Calculated properties

Within PBEsol on HSE06 geometries, Au on Hf's site in monoclinic HfO2 in P21/c (charge 0, spin 1/2, about C1 symmetry, nucleus: Hf with 7 O at 2.07 to 2.16 Å, 2.07 Å from the atom with the most spin) (remark: this charge is never the stable one; the isotropic part lacks core polarization) is found to have a ¹⁷⁷Hf isotropic hyperfine parameter a$_{iso}$ of -19.9 MHz and a ¹⁷⁷Hf anisotropic hyperfine parameter b (A∥ = a + 2b) of 0.52 MHz.